DFT results

When hexagonal Sc2Se [P6_3mc, no. 186] (on the lattice of Sc2S) is calculated with r2SCAN+D3(BJ)-ATM, the electronic DOS in a window of about ±0.2 eV centered on the Fermi energy is 0.872 states/eV per atom.

When monoclinic Be2Zn2TeS3 [Cm, no. 8] is calculated with SevenNet-0 (machine-learned potential), the cell volume per atom is 19.1 Å3/atom.

We ran r2SCAN meta-GGA on orthorhombic ordered InP0.8Sb0.2 [Imm2, no. 44] (-3.6% biaxial strain in the (100) plane, other dimensions held) (remark: without LO-TO splitting) and found that its highest phonon wavenumber at q = 0 (without LO–TO splitting) is 365 1/cm.

We ran GFN1-xTB (tight binding) on trigonal Pb5SnSe3Te3 [P3m1, no. 156] and found that its Hill-averaged shear modulus GH is 48.70 GPa, its Hill-averaged Young's modulus is 125.3 GPa, its elastic stiffness constant C11 is 165.8 GPa, its elastic stiffness constant C12 is 41.71 GPa, its elastic stiffness constant C13 is 86.75 GPa and its elastic stiffness constant C33 is 118.2 GPa.

When NbZr2TiN4 [Pmm2] is calculated with DFT (PBEsol), the Debye characteristic temperature from elastic data is 722.2 K.

We ran r2SCAN meta-GGA on orthorhombic CuIr3 [Cmmm, no. 65] and found that its bulk resistivity at room temperature is 22.9 micro-ohm cm.

We ran GW (G0W0@r2SCAN) on tetragonal Ge3Si11 [I-4m2, no. 119] (on the lattice of Sn3Si11) and found that its computed smallest direct gap is 1.228 eV.

We ran rVV10 on Mo2PdTe3Se3 [R3] (remark: doubtful) and found that its electronic DOS in a window of about ±0.2 eV centered on the Fermi energy is 0.729 states/eV per atom, its electron spin polarization in an energy window around EF is 0.52 % and its highest spin moment of any atom is 1.286 μB.

We ran r2SCAN meta-GGA on monoclinic KTl2InBr4 [P2/m, no. 10] (-1.6% biaxial strain in the (100) plane) and found that its a-axis length is 8.298 Å, its cell parameter along the b axis is 4.622 Å, its lattice parameter c is 8.028 Å, its theoretical density is 5.023 g/cm3, its mean NN distance is 3.300 Å and its shortest Br nearest-neighbour distance is 3.282 Å.

When La2Ag2SiZn [P3m1] is calculated with BEEF-vdW, the cell volume per atom is 24.7 Å3/atom.

We ran DFT-LDA on galena (lead(II) sulfide) [Fm-3m, no. 225] (-1% biaxial strain in the (111) plane) and found that its strain energy is 1.225 meV/atom and its avg. in-plane stress (+ = tension) is -0.744 GPa.

We ran r2SCAN meta-GGA on AgGa2AsTe2 [I-4m2] (remark: doubtful: the gap is so narrow that the bands may be inverted) and found that its mh* (harmonic average over directions) is 0.086 m0.

We ran r2SCAN meta-GGA on rhombohedral ordered Cs2S0.5Te0.5 [R-3m, no. 166] and found that its enthalpy of formation is -1.22 eV per atom.

When WAl2 [Cmcm] (at 3 GPa) is calculated with MN12-L, the electronic DOS in a window of about ±0.2 eV centered on the Fermi energy is 0.239 states/eV per atom.

We ran DFT (PBEsol) on orthorhombic RuPdZnGa [Pmmm, no. 47] and found that its enthalpy of formation is -0.43 eV per atom.

When rhombohedral Mg3Pb4S7 [R-3m, no. 166] (+0.75% uniaxial strain along [0001]) is calculated with PET-MAD-S 1.6 (machine-learned potential) (remark: without LO-TO splitting), the highest phonon wavenumber at q = 0 (without LO–TO splitting) is 330 1/cm.

When rhombohedral InAl3PSb3 [R3m, no. 160] is calculated with DFT (PBEsol) (remark: without LO-TO splitting), the highest phonon wavenumber at q = 0 (without LO–TO splitting) is 417 1/cm.

We ran r2SCAN meta-GGA on hexagonal BaPd2Cu3 [P6/mmm, no. 191] and found that its ρ × λ parallel to the c axis is 16.83 10⁻¹⁶ Ω m².

When orthorhombic BaTiMnBi2O [Pmmm, no. 47] is calculated with HSE06 hybrid DFT (remark: doubtful: the cells may be in different spin or electronic states, so their differences needn't come from the stated change), the highest spin moment of any atom is 4.218 μB.

When SrCaCdAsSb [Cmc21] (-2% uniaxial strain along [100]) is calculated with HSE06 hybrid DFT, the wavenumber of the lowest-lying optical phonon at the Brillouin zone centre (negative if imaginary) is 52.49 1/cm.

We ran DFT (PBEsol) on monoclinic La6Tl4AlGa [C2/m, no. 12] (remark: doubtful: it relaxed to a cell whose proportions differ from the given one's by over 8%) and found that its electronic DOS in a window of about ±0.4 eV centered on the Fermi energy is 0.837 states/eV per atom, its Hill-averaged shear modulus GH is 19.30 GPa, its Hill-averaged Young's modulus is 51.84 GPa, its maximum zone-centre vibrational frequency of the computational cell is 190.4 1/cm, its energy relative to the composition-weighted average of La3Tl2Ga and La3Tl2Al in their P-3m1 forms is -0.457 meV/atom and its Poisson's ratio from the Hill-averaged bulk and shear moduli is 0.343.

When tetragonal Y2HfIn3 [P4/mmm, no. 123] (on the lattice of Sc2HfIn3) is calculated with DFT (PBEsol), the bulk resistivity at room temperature is 23.7 micro-ohm cm.

We ran HSE06 hybrid DFT on monoclinic Ag2ZnGeS4 [Pc, no. 7] and found that its computed energy gap is 2.30 eV. When Ag2ZnGeS4 (tetragonal, I-42m) is measured, the band gap is 2.5 eV.

We ran r2SCAN meta-GGA on chalcopyrite MgGeSb2 and found that its enthalpy of formation is -0.14 eV per atom.

We ran LDA (VWN) on W4Ru [I4/mmm] and found that its electronic DOS in a window of about ±0.2 eV centered on the Fermi energy is 1.139 states/eV per atom.

We ran B1WC on rhombohedral Pb4CdS5 [R-3m, no. 166] (on the lattice of Pb4CdSe5) and found that its computed energy gap is 1.29 eV.

When hexagonal BaCdOSe [P6_3mc, no. 186] is calculated with DFT-LDA, the enthalpy of formation is -1.79 eV per atom.

We ran HISS on monoclinic LaIn2BiTe4 [P2/m, no. 10] (+1.2% biaxial strain in the (001) plane) (remark: doubtful: the gap is so narrow that the bands may be crossed or inverted) and found that its computed energy gap is 0.12 eV.

We ran LC-ωPBE on rhombohedral ordered AlP0.25As0.75 [R3m, no. 160] and found that its computed energy gap is 6.90 eV.

When tetragonal V2Ru3Zn [P4/mmm, no. 123] (-2.4% uniaxial strain along [001]) is calculated with PET-OMAD-S (machine-learned potential), the cell volume per atom is 13.0 Å3/atom.

We ran r2SCAN+D3(BJ) on rhombohedral TaMo6 [R-3m, no. 166] and found that its electronic DOS in a window of about ±0.2 eV centered on the Fermi energy is 0.472 states/eV per atom.

When rhombohedral ZrRuSi2 [R-3m, no. 166] is calculated with MS2, the electronic DOS in a window of about ±0.2 eV centered on the Fermi energy is 0.403 states/eV per atom and the Fermi-surface average of vF is 4.398 10⁵ m/s.